Calculated properties

Si-doped GaP (F-43m, 6.25% of Ga sites substituted, 1.5×10²¹ cm⁻³), periodic dopants in charge state q = 0, undoped lattice parameters from r2SCAN, w/o SOC by LAK on r²SCAN geometries (remark: not checked against measurements; the sampled k-points may miss some valleys) => E_F − E_CBM 0.276 eV
InGaZnO4 (R3m) containing 1.4×10²¹ cm⁻³ of As_Zn defects (11.1% of Zn sites), layer-segregated Ga–Zn crystal, periodic neutral dopants, host r2SCAN lattice, Wyckoff site symmetry 1, SOC off by TASK on r²SCAN geometries (remark: not checked against measurements; another form is close in energy, and other methods may prefer it) => E_F − E_CBM of the pure host at equal electron concentration with a homogeneous compensating background charge 1.261 eV
AlP (F-43m) with S replacing 1.56% of the P atoms (3.8×10²⁰ cm⁻³), periodic dopants in charge state q = 0, undoped lattice parameters from r2SCAN, w/o SOC by HSE06 on r²SCAN geometries (remark: not checked against measurements) => E_F − E_CBM of the pure host at equal electron concentration with a homogeneous compensating background charge 0.245 eV
ZnTe (F-43m) with Cl replacing 3.12% of the Te atoms (5.6×10²⁰ cm⁻³), regular array of uncharged dopant atoms, r2SCAN+rVV10-optimized cell of the undoped host, spin-orbit effects omitted by TASK on r²SCAN geometries (remark: not checked against measurements) => E_F − E_CBM of the pure host at equal electron concentration with a homogeneous compensating background charge 0.476 eV